According to LDA, GaInSb2 (P3m1) (+2% biaxial strain parallel to (0001)) (remark: doubtful) has an energy relative to the unstrained cell of 7.737 meV/atom.